First-principles data

crystal, space group, system, theory, remark, result
wurtzite AlN, P6_3mc, "aluminum-site calcium neighboring aluminum-site boron, charge +1, spin 1, about C1 symmetry, nucleus: Al with 4 N at 1.87 to 1.90 Å, 4.31 Å from the atom with the most spin", PBEsol on HSE06 geometries, -, quadrupole coupling eQVzz/h of ²⁷Al 5.30 MHz; net spin on the atom (in its Voronoi cell) -0.001 electrons
α-Al2O3, -, "aluminum-site nickel, charge -2, spin 1/2, about C1 symmetry, nucleus: Al with 6 O at 1.81 to 2.07 Å, 2.76 Å from the atom with the most spin", r2SCAN on HSE06 geometries, "the sign means little, as η is near 1", quadrupole coupling eQVzz/h of ²⁷Al 2.79 MHz